Simulation summary

Formula & Symmetry & Case & Functional & Remark & Result \\
\hline
Hf₂NZr & Cmmm & ε_[010] = +2.4%, uniaxial & r2SCAN+rVV10 & - & density of states within about 0.2 eV of the Fermi energy 0.439 states/eV per atom; ⟨vF⟩ 4.097 10⁵ m/s; ΔE vs. the undeformed cell 6.950 meV atom⁻¹; uniaxial normal stress (compression negative) 5.176 GPa \\
AgNb₅ & Cmmm & ε_[100] = -1.5%, uniaxial & HSEsol & - & density of states within about 0.2 eV of the Fermi energy 0.729 states/eV per atom \\
3R-S₂Ta & - & +2% biaxial strain in (0001), no Poisson relaxation & rVV10 & - & density of states within about 0.2 eV of the Fermi energy 0.885 states/eV per atom; ⟨vF⟩ 2.267 10⁵ m/s; ΔE vs. the undeformed cell 12.20 meV atom⁻¹; average in-plane stress (tensile positive) 4.663 GPa \\
CuMoRu & I4mm & fixed TaRuCu cell & HSE06 & - & density of states within about 0.2 eV of the Fermi energy 0.878 states/eV per atom; ⟨vF⟩ 2.836 10⁵ m/s \\
AgCoP & F-43m & fixed RhCoP cell & r2SCAN & - & density of states within about 0.2 eV of the Fermi energy 0.388 states/eV per atom; ⟨vF⟩ 6.246 10⁵ m/s; spin polarisation of the electronic states near the Fermi level 9.61 %; highest spin magnetic moment among all atomic sites 1.154 Bohr magnetons \\
DyMn₂O₆ & P-31m & - & r2SCAN & not the ground state & density of states within about 0.2 eV of the Fermi energy 0.950 states/eV per atom; spin polarisation of the electronic states near the Fermi level 0.99 %; highest spin magnetic moment among all atomic sites 5.075 Bohr magnetons \\
BHfRu₃ & Pm-3m & - & mBEEF & - & density of states within about 0.2 eV of the Fermi energy 0.382 states/eV per atom \\
Ti3VC2Si2 & Pm & - & HSEsol+SOC & - & density of states within about 0.2 eV of the Fermi energy 0.361 states/eV per atom \\
InPd₂ & Fd-3m & - & PBEsol & - & density of states within about 0.2 eV of the Fermi energy 0.722 states/eV per atom; GH 21.55 GPa; modulus of elasticity (Hill average) 61.41 GPa; c11 152.0 GPa; c12 128.9 GPa; c44 32.64 GPa \\
ordered Ni₄Sn₀.₅Ge₀.₅ & C2/m & - & r2SCAN & doubtful & density of states within about 0.2 eV of the Fermi energy 0.943 states/eV per atom \\
Pd3Ag & Pm-3m & -2.25% biaxial strain in the (001) plane & MN12-SX & - & density of states within about 0.2 eV of the Fermi energy 0.590 states/eV per atom \\
Cu2CdPbS2Te2 & Fmm2 & at 2 GPa & LDA & - & density of states within about 0.2 eV of the Fermi energy 0.240 states/eV per atom \\